First-principles data

r2SCAN+rVV10 gives Sn2CdO3 [#11] (remark: doubtful: two programs disagree under rev-vdW-DF2) a cell volume per atom of 17.2 Å³ per atom.